Computed values

[r²SCAN] PdCu4Sb [F-43m]: number of 5p electrons per antimony atom in filled states = 3.6, mean energy of the filled antimony 5p states measured from the Fermi level = -4.38 eV
[r²SCAN] ordered TiGe0.125Si0.875 [P-1]: number of 3p electrons per silicon atom in filled states = 3.0, mean energy of the filled silicon 3p states measured from the Fermi level = -3.97 eV
[r²SCAN] Au3InSn3 [R-3]: number of 5s electrons per tin atom in filled states = 1.7, mean energy of the filled tin 5s states measured from the Fermi level = -6.95 eV, number of 5p electrons per tin atom in filled states = 2.5, mean energy of the filled tin 5p states measured from the Fermi level = -3.40 eV
[r2SCAN+rVV10] K3Y3ZrTe8 [R-3m]: number of 5p electrons per tellurium atom in filled states = 4.8, centre of gravity of the occupied Te 5p states with respect to the top of the valence band = -1.92 eV
[r2SCAN+rVV10] Ba2Bi3Sb2 [C2/m]: number of 5p electrons per barium atom in filled states = 6.0, mean energy of the filled barium 5p states measured from the Fermi level = -14.07 eV, number of 6s electrons per bismuth atom in filled states = 1.9, mean energy of the filled bismuth 6s states measured from the Fermi level = -10.79 eV, number of 6p electrons per bismuth atom in filled states = 3.5, mean energy of the filled bismuth 6p states measured from the Fermi level = -2.43 eV
[r²SCAN] CrNi6Rh [P-6m2]: number of 3d electrons per chromium atom in filled states = 5.2, mean energy of the filled chromium 3d states measured from the Fermi level = -1.77 eV, number of 3d electrons per nickel atom in filled states = 8.8, mean energy of the filled nickel 3d states measured from the Fermi level = -2.31 eV, number of 4d electrons per rhodium atom in filled states = 8.3, mean energy of the filled rhodium 4d states measured from the Fermi level = -3.36 eV
[r²SCAN] Hf2ZrInC [P4/mmm]: number of 5p electrons per indium atom in filled states = 2.5, mean energy of the filled indium 5p states measured from the Fermi level = -2.79 eV, number of 2p electrons per carbon atom in filled states = 3.3, mean energy of the filled carbon 2p states measured from the Fermi level = -3.93 eV
[r²SCAN] Sc7Ir2Se2 [Imm2]: number of 3d electrons per scandium atom in filled states = 1.8, mean energy of the filled scandium 3d states measured from the Fermi level = -2.04 eV, number of 5d electrons per iridium atom in filled states = 8.1, mean energy of the filled iridium 5d states measured from the Fermi level = -3.00 eV, number of 4p electrons per selenium atom in filled states = 4.8, mean energy of the filled selenium 4p states measured from the Fermi level = -4.81 eV
[r²SCAN] La2Rh4Ge3Bi [P-4m2]: number of 4s electrons per germanium atom in filled states = 1.4, mean energy of the filled germanium 4s states measured from the Fermi level = -9.06 eV, number of 4p electrons per germanium atom in filled states = 2.7, mean energy of the filled germanium 4p states measured from the Fermi level = -3.43 eV, number of 6s electrons per bismuth atom in filled states = 1.6, mean energy of the filled bismuth 6s states measured from the Fermi level = -11.67 eV
[r2SCAN+rVV10] Ca4SnBiH [Cmcm]: number of 6p electrons per bismuth atom in filled states = 4.9, centre of gravity of the occupied Bi 6p states with respect to the top of the valence band = -1.96 eV, number of 1s electrons per hydrogen atom in filled states = 1.6, centre of gravity of the occupied H 1s states with respect to the top of the valence band = -4.99 eV
[r²SCAN] Cs4PdGe2O7 [P-1]: number of 4p electrons per germanium atom in filled states = 1.0, centre of gravity of the occupied Ge 4p states with respect to the top of the valence band = -4.41 eV, number of 2p electrons per oxygen atom in filled states = 5.1, centre of gravity of the occupied O 2p states with respect to the top of the valence band = -2.66 eV
[r²SCAN] SrAgZnSi2 [I-4m2]: number of 4d electrons per silver atom in filled states = 9.8, mean energy of the filled silver 4d states measured from the Fermi level = -5.56 eV, number of 3d electrons per zinc atom in filled states = 10, mean energy of the filled zinc 3d states measured from the Fermi level = -7.69 eV, number of 3p electrons per silicon atom in filled states = 3.7, mean energy of the filled silicon 3p states measured from the Fermi level = -3.01 eV